Simulation summary

When Al(CH3CH(CH2)CH3)F2 adsorbed on Al/Ir-terminated IrAl(110) is calculated with rev-vdW-DF2, the shortest bond from adsorbate Al to surface Ir is 2.48 Å, the shortest bond from adsorbate Al to surface Al is 2.86 Å, the shortest bond from adsorbate F to surface Al is 1.90 Å, the Al-C bond length within the adsorbate is 1.96 Å, the longest C-C bond length within the adsorbate is 1.54 Å and the Al-F bond length within the adsorbate is 1.83 Å.

When AlF$_2$* on Ir(111) is calculated with rev-vdW-DF2, the shortest bond from adsorbate Al to surface Ir is 2.54 Å and the longest Al-F bond length within the adsorbate is 1.72 Å.